Simulation summary

compound, case, functional, remark, result
zircon-type HfSiO4, "aluminum atom occupying a silicon lattice site (AlSi), μi = μi(pure element) for every species", HSE06, not checked against measurements, "formation energy ΔEf with the Fermi level at the center of the bandgap 0.45 eV; equilibrium charge state for a mid-gap Fermi level -1 e; defect formation energy ΔHD,q (q = 0, EF = EV) 3.36 eV; defect formation energy ΔHD,q (q = -1, EF = EV) 4.06 eV"
second transition state in the aqueous cleavage of the Si-O bond of SiF3-OB(OH)2 (a cluster model of borosilicate glass) by water, "3 further explicit waters, in pure water, associative path; at this point: H transfer", ωB97M-V/SMD//B3LYP-D4, -, Si-O WBO (bond to leaving group) 0.65; intrinsic atomic orbital partial charge on the central silicon atom 2.04 e; IAO charge on the leaving O -0.88 e